Computed values

compound; space group; case; functional; result
ZnHgSi2O6; No. 156; -; mBJ; "hole effective mass (harmonic mean over directions) 1.462 m₀; median optical excitation energy 9.905 eV"
C32H30O8S2; No. 2; at p = 1 GPa; rev-vdW-DF2; hole effective mass (harmonic mean over directions) 5.475 m₀